| Formula | Space group | System | expt. | Method | Remark | Result |
|---|---|---|---|---|---|---|
| MgAg3Ga3 | - | (10-11)-oriented film, about 13 Å thick (on the ordered crystal's own axes) | - | PBEsol | - | cell length a 8.321 Å; lattice constant b 9.863 Å; nearest-neighbor distance averaged over all atoms 2.630 Å; thickness excluding van der Waals radii 9.799 Å |
| Hf2CuGa2(100) surface | P4/mbm, no. 127 | 6.3 Å film | - | r2SCAN | - | nearest-neighbor distance averaged over all atoms 2.579 Å; extent of the slab's atomic coordinates along the surface normal 5.300 Å; shortest interatomic distance 2.429 Å |
| CoNi | P-3m1 | - | Co0.5Ni0.5 (alloy, fcc, Fm-3m): saturation moment per atom 1.173 μB (298 K) | HSE06 | - | magnetic moment 1.32 μB/atom |
| Cd4HgS2Se3 | P1 | - | - | r²SCANh | - | calculated largest eigenvalue gap in the neighborhood of the Fermi level 1.343 eV; calculated electronic gap between occupied and empty levels 1.343 eV |
| LaCuGa | P31m, no. 157 | neutral hydrogen in an interstitial position, 27-atom cell, from the pure elements | - | HSE06 | doubtful: it includes the strain energy of another functional's geometry | E_form -0.53 eV |
| ordered PuSb0.25P0.75 | Pm-3m, no. 221 | - | - | HSE12s | - | average DOS within approximately ±0.4 eV of the Fermi level 0.946 states/eV per atom; spin polarization P close to the Fermi level 92.14 %; max. atomic spin moment m_s 4.914 μB |
| Ta4C2Se3S | Pm | - | - | r2SCAN | - | average DOS within approximately ±0.4 eV of the Fermi level 0.215 states/eV per atom |
| LiSiGeAs3 | Cc, no. 9 | - | - | r2SCAN | - | B_0 53 GPa |
| Pt4AgTe8 | I-4m2 | - | - | PBEsol | - | average DOS within approximately ±0.4 eV of the Fermi level 0.419 states/eV per atom |
| Pd3B | Pnma, no. 62 | cobalt on the palladium site (14-fold site), 1 in 24 | - | PBEsol | - | energy of substitution 0.97 eV |
| Ca3CrN3 | Cmcm, no. 63 | neutral missing nitrogen atom (site 2 of 2), 28-atom cell | - | TASK | doubtful: differences from other cells or methods may come from unequal k-meshes, smearings or other settings | max. atomic spin moment m_s 2.816 μB |
| Zr2Ti2CN3(11-20) surface | R3m, no. 160 | 7.8 Å film | - | r2SCAN | doubtful: it includes the strain energy of another functional's geometry | surface energy 2.96 J m⁻² |
| α-TeO2 | P41212 | Ta substituting for Te, 1 in 8 | undoped TeO2 (α, P41212): optical gap 3.75 eV | HSE06 | doubtful: a missing or small moment may come from starting with too little spin, or none | calculated largest eigenvalue gap in the neighborhood of the Fermi level 2.863 eV; calculated electronic gap between occupied and empty levels 0.000 eV |
| Ba4LiAg3Hf2S10 | P1 | - | - | PBEsol | - | volume 23.4 A^3/atom |
| Hf3Ru2Pd | - | (101)-oriented film, about 12 Å thick ({310} on the underlying cubic axes), with Fe for the outermost Ru | - | HSE06 | doubtful | E_vac − E_F 3.86 eV |
| L12 MnNi3 | Pm-3m | Li substituting for Ni, 1 in 24 | - | r²SCAN+rVV10 | - | average DOS within approximately ±0.4 eV of the Fermi level 0.677 states/eV per atom; spin polarization P close to the Fermi level -27.03 %; total spin magnetic moment of the cell 43.39 μB; max. atomic spin moment m_s 3.632 μB |
| Sc8Ta | I4/mmm, no. 139 | neutral missing scandium atom (next to 11 Sc and 1 Ta), 27-atom cell, Ta-rich | - | r2SCAN | - | E_form 1.95 eV |
| Hg2SeS | P21/m | - | - | HSE06+D3(BJ) | doubtful | hole effective mass m_h* harmonically averaged over directions 0.696 m_e |
| Hf2InN | R3m, no. 160 | neutral native nitrogen interstitial, 28-atom cell, from the pure elements | - | r2SCAN | doubtful | E_form 0.08 eV |
| lithium hexafluorostannate | P42/mnm, no. 136 | - | - | HSE06 | - | calculated largest eigenvalue gap in the neighborhood of the Fermi level 7.588 eV; calculated electronic gap between occupied and empty levels 7.588 eV |
| yttrium bromide | - | neutral bromine on the yttrium site in a sheet, 32-atom cell | - | MS1 | - | ionization potential (IP) 6.93 eV |
| KH3Cu2P2O8F2 | C2/m, no. 12 | neutral missing oxygen atom (site 3 of 3), 36-atom cell | - | r2SCAN | - | total spin magnetic moment of the cell 4 μB; max. atomic spin moment m_s 0.752 μB |
| Hf4NiSi | P4/mcc, no. 124 | copper on the nickel site, 1 in 4 | - | r2SCAN | - | cell length a 6.499 Å; unit-cell parameter c 5.195 Å; average distance from the dopant site to its 10 nearest neighbors 2.722 Å; lattice volume change on a per-atom basis 0.341 % |
| SrRhSn(100) surface | P4/nmm, no. 129 | 6.7 Å film | - | PBEsol | - | E_vac − E_F 2.91 eV |
| K2CuCoH6 | - | (11-20)-oriented film, about 11 Å thick (on the ordered crystal's own axes), with F for the outermost H | - | LDA | - | calculated energy gap 0.75 eV |
| Ta2NbRh2Co7 | P4mm | neutral Nb vacancy, 48-atom cell | - | r2SCAN | - | mean outward NN displacement Δr around the defect -0.058 Å; largest displacement of a host atom 0.127 Å |
| Ga5Al3N6As2 | P3m1, no. 156 | neutral missing arsenic atom (next to 4 Ga), 48-atom cell, from the pure elements | - | r²SCAN+SOC | - | E_form -2.16 eV |
| cobalt(III) selenide | R-3c, no. 167 | - | - | r2SCAN | - | volume 16.5 A^3/atom |
| Fe2Pt2Ni5(001) surface | C2/m, no. 12 | 18.7 Å film | - | PBEsol | - | surface energy 1.90 J m⁻² |
| Ti3Se4 | P63/m, no. 176 | - | - | OFR2 | - | average DOS within approximately ±0.4 eV of the Fermi level 0.631 states/eV per atom |
| indium arsenate | Cmcm, no. 63 | lead on the indium site, 1 in 8 | - | vdW-DF-C09 | - | total spin magnetic moment of the cell 0.921 μB; max. atomic spin moment m_s 0.219 μB |
| Ni2AgSn | Ama2 | (010) surface, 9.6 Å film | - | r2SCAN | - | average DOS within approximately ±0.2 eV of the Fermi level 0.755 states/eV per atom |